Calculated properties

1. tetragonal Pd₂VTaSi₄ [P4/mmm, no. 123]: N12 (remark: without LO-TO splitting) highest Γ-point phonon frequency 340 cm-1
2. hexagonal ZnIrSr [P6̄m2, no. 187]: vdW-DF density of electronic states g(E) within roughly 0.2 eV on either side of the Fermi level 0.377 states/eV per atom, mean carrier speed at the Fermi energy 6.096 10⁵ m/s
3. orthorhombic Nb₂TiSi₆ [C222, no. 21]: r2SCAN+SOC formation energy per atom -0.54 eV atom⁻¹
4. tetragonal AgSrSCl [P4/nmm, no. 129]: PET-OMAD-S (machine-learned potential) polycrystalline shear modulus in the Voigt-Reuss-Hill approximation 16.92 GPa, Young's modulus (Voigt–Reuss–Hill average) 45.25 GPa, C11 75.64 GPa, C12 29.98 GPa, C13 36.66 GPa, C33 59.84 GPa
5. rhombohedral SrRaSTe [R3m, no. 160], +3% [0001] uniaxial strain: MS-B86bl E_strain 4.534 meV atom⁻¹, tension-positive uniaxial stress 1.367 GPa
6. orthorhombic Sr₂CuO₃ (distrontium copper trioxide) [Immm, no. 71], -1% [001] uniaxial strain: r²SCAN density of electronic states g(E) within roughly 0.2 eV on either side of the Fermi level 0.112 states/eV per atom, E_strain 0.864 meV atom⁻¹, tension-positive uniaxial stress -1.928 GPa
7. hexagonal CuScSi [P6₃/mmc, no. 194], (0001)-plane biaxial strain: -1.6%: GGA-PBEsol density of electronic states g(E) within roughly 0.2 eV on either side of the Fermi level 0.471 states/eV per atom, E_strain 6.785 meV atom⁻¹, mean biaxial stress (tension positive) -4.303 GPa
8. AlZr2Ti [P4/mmm]: PET-MAD-S 1.6 (machine-learned potential) C44 64.23 GPa, Poisson's ratio (Voigt–Reuss–Hill average) 0.351, aggregate compressional wave velocity VP 5.000 km/s, transverse acoustic velocity vT in polycrystalline form 2.396 km/s, Debye temperature (elastic) 295.8 K
9. Cd2Al2Se5 [P-3m1], on the lattice of Mg2Al2Se5: HSE06+D3 computed energy gap 1.41 eV
10. Rb2CuBi [Cmcm]: r²SCAN (remark: without LO-TO splitting) highest Γ-point phonon frequency 217 cm-1
11. orthorhombic Al₃InN₄ [Amm2, no. 38], -2.4% [100] uniaxial strain: MN15-L computed direct band gap 2.247 eV
12. trigonal Sn₂Ir₂Mg [P3̄m1, no. 164]: r²SCAN formation energy per atom -0.34 eV atom⁻¹